DFT results

HSE03 predicts that the (110) face of MgZrRuRh (space group F-43m) (8.9 Å film) has a computed band-gap energy of 0.00 eV.

PBEsol gives CaB2C2 (space group I4/mcm) a ΔHf of -0.35 eV atom⁻¹.

r2SCAN+SOC predicts that a neutral N monovacancy (V(N)) (site 1 of 4) in Zr3Nb5C4N4 (space group P1) (32-atom cell) has an electronic DOS in a window of about ±0.4 eV centered on the Fermi energy of 0.324 states/eV per atom.

r2SCAN+rVV10 predicts that the (010) face of NiPS (space group Pca21) (11.0 Å film) has a workfunction of 5.16 eV.

mBEEF gives Bi substituting for Si (6-fold site) in Pt2Si3 (space group P63/mmc) (4.17% Bi) an electronic DOS in a window of about ±0.4 eV centered on the Fermi energy of 0.299 states/eV per atom.

HSE12 predicts that the (10-10) surface of Mg6Pt2Ag (space group P-3m1) (8.0 Å film) has a workfunction of 3.84 eV.

SOGGA gives NaZr2TiF11 (space group C2/m) a largest local spin magnetic moment μ_spin of 1.495 Bohr magnetons.

r2SCAN+rVV10 predicts that a neutral Br monovacancy (V(Br)) (site 1 of 3) in Rb3Mn2Br7 (space group I4/mmm) (24-atom cell) (remark: not the ground state; doubtful: the moment doesn't fit the electron count, so bands are partly filled on this k-mesh) has a total spin magnetic moment of the cell of 19.22 Bohr magnetons and a largest local spin magnetic moment μ_spin of 4.457 Bohr magnetons.